First-principles data

dicobalt hexacarbonyl tert-butylacetylene adsorbed on bare Si(100), with buckled dimers (p(2×2)), intact molecule, surface coverage 0.42 nm^-2 by r²SCAN+rVV10 (remark: partly dissociated, with a bond stretched by over 18%) → largest change in d(Co–Co) from the free to the adsorbed molecule 0.186 Å, largest change in d(C–C) from the free to the adsorbed molecule 0.060 Å